DFT results

Compound  Space group  Functional  Remark  Formation energy [eV/atom]  expt.
MgAu2GeSe4  I-42m  LDA  doubtful: it includes the strain energy of another functional's geometry  -0.29  -
orthorhombic silicon phosphide  -  r2SCAN+D3(BJ)  -  -0.17  formation enthalpy -61.9 kJ/mol (298 K)
MgHg2ZnTe4  R3m  PBEsol  -  -0.36  -
WSnS4  Cm  rVV10  -  -0.42  -